Calculated properties

stannite-type CdCu2SiTe4 by HSE12s => calculated VBM–CBM gap 1.42 eV
tetragonal TiHfCa3O7 [I4mm], P = 16 GPa by DD-PBE0 => calculated VBM–CBM gap 3.77 eV
FeIr2Zn [P4/mmm], +2% biaxial strain in the (001) plane by TPSS => calculated VBM–CBM gap 0.00 eV
rhombohedral Al3GaSc3N7 [R3m], under uniaxial strain of +2% in the [1-100] direction, other dimensions fixed by r²SCAN => calculated VBM–CBM gap 1.40 eV